alpha-Al2O3 in R-3c, Ga on Al's site, charge +1, spin 1/2, about C1 symmetry, nucleus: Al with 6 O at 1.84 to 1.96 Å, 1.93 Å from the atom with the most spin / DD-PBE0 on HSE06 geometries / ²⁷Al CQ: 3.44 MHz / N↑ − N↓ in the atom's Voronoi cell: -0.005 electrons